Calculated properties

Crystal  Space group  Theory  Result
Nb₃S₄  P6₃/m  r²SCAN  per-atom electron population of the occupied Nb(4d) states 4.2; niobium 4d band centre (filled states only, Fermi level at zero) -3.03 eV; per-atom electron population of the occupied S(3p) states 4.4; sulfur 3p band centre (filled states only, Fermi level at zero) -4.35 eV
MnCoGe  Pnma  r²SCAN  per-atom electron population of the occupied Mn(3d) states 5.7; manganese 3d band centre (filled states only, Fermi level at zero) -2.88 eV; per-atom electron population of the occupied Co(3d) states 8.0; cobalt 3d band centre (filled states only, Fermi level at zero) -1.93 eV; per-atom electron population of the occupied Ge(4s) states 1.5; germanium 4s band centre (filled states only, Fermi level at zero) -9.81 eV
Mn  R3c  r²SCAN  per-atom electron population of the occupied Mn(3d) states 5.6; manganese 3d band centre (filled states only, Fermi level at zero) -3.24 eV
DySb  Fm-3m  r²SCAN+rVV10  per-atom electron population of the occupied Dy(5d) states 2.0; per-atom electron population of the occupied Sb(5s) states 1.5; antimony 5s band centre (filled states only, Fermi level at zero) -9.14 eV; per-atom electron population of the occupied Sb(5p) states 3.9; antimony 5p band centre (filled states only, Fermi level at zero) -2.28 eV
ZrRh₂Al₅  I4/mmm  r²SCAN  per-atom electron population of the occupied Zr(4d) states 3.5; zirconium 4d band centre (filled states only, Fermi level at zero) -2.08 eV; per-atom electron population of the occupied Rh(4d) states 8.5; rhodium 4d band centre (filled states only, Fermi level at zero) -3.20 eV; per-atom electron population of the occupied Al(3p) states 2.1; aluminum 3p band centre (filled states only, Fermi level at zero) -3.75 eV
Ca₂PtCu  Amm2  r²SCAN  per-atom electron population of the occupied Pt(5d) states 9.5; platinum 5d band centre (filled states only, Fermi level at zero) -3.02 eV; per-atom electron population of the occupied Cu(3d) states 9.8; copper 3d band centre (filled states only, Fermi level at zero) -2.91 eV
YPd₉Sn₂  P4/mmm  r²SCAN  per-atom electron population of the occupied Y(4d) states 2.0; yttrium 4d band centre (filled states only, Fermi level at zero) -2.79 eV; per-atom electron population of the occupied Pd(4d) states 9.4; palladium 4d band centre (filled states only, Fermi level at zero) -2.76 eV; per-atom electron population of the occupied Sn(5s) states 1.4; tin 5s band centre (filled states only, Fermi level at zero) -7.62 eV
Rb₂KSbS₄  I-42m  r²SCAN+rVV10  per-atom electron population of the occupied Sb(5p) states 2.5; per-atom electron population of the occupied S(3p) states 4.9; band center ε_3p − E_VBM of occupied S states -1.08 eV
NbFeRuIr  Pmmm  r²SCAN  per-atom electron population of the occupied Ir(5d) states 7.9; iridium 5d band centre (filled states only, Fermi level at zero) -3.41 eV
Y3CBi  Cmcm  r²SCAN  per-atom electron population of the occupied Y(4d) states 2.0; per-atom electron population of the occupied C(2p) states 3.4; carbon 2p band centre (filled states only, Fermi level at zero) -2.05 eV; per-atom electron population of the occupied Bi(6s) states 1.6; bismuth 6s band centre (filled states only, Fermi level at zero) -11.27 eV; per-atom electron population of the occupied Bi(6p) states 3.8
TlNiPuF6  P-31c  r²SCAN+U  per-atom electron population of the occupied Tl(6s) states 1.9; band center ε_6s − E_VBM of occupied Tl states -3.94 eV; per-atom electron population of the occupied Tl(6p) states 0.3; band center ε_6p − E_VBM of occupied Tl states -5.35 eV; per-atom electron population of the occupied Ni(3d) states 8.1; band center ε_3d − E_VBM of occupied Ni states -4.09 eV
PdTl2  I4/mcm  r²SCAN  per-atom electron population of the occupied Pd(4d) states 9.3; palladium 4d band centre (filled states only, Fermi level at zero) -2.85 eV; per-atom electron population of the occupied Tl(6s) states 1.4; thallium 6s band centre (filled states only, Fermi level at zero) -6.13 eV; per-atom electron population of the occupied Tl(6p) states 1.6; thallium 6p band centre (filled states only, Fermi level at zero) -3.49 eV